r2SCAN meta-GGA predicts that InSbS4 (Imma, No. 74) has a mean Bader basin volume (In) of 15.1 Å³, a mean Bader basin volume (Sb) of 15.1 Å³ and a mean Bader basin volume (S) of 28.4 Å³.
r2SCAN meta-GGA predicts that ScPd6In5 (Cmmm) has a mean Bader basin volume (Sc) of 10.5 Å³, a mean Bader basin volume (Pd) of 19.2 Å³ and a mean Bader basin volume (In) of 16.7 Å³.
r²SCAN+U predicts that K2CuF4 (Cmce) has a mean Bader basin volume (K) of 19.2 Å³, a mean Bader basin volume (Cu) of 8.6 Å³ and a mean Bader basin volume (F) of 15.0 Å³.
r2SCAN meta-GGA predicts that CaAuGe (Pnma, No. 62) has a mean Bader basin volume (Ca) of 13.5 Å³, a mean Bader basin volume (Au) of 27.5 Å³ and a mean Bader basin volume (Ge) of 22.1 Å³.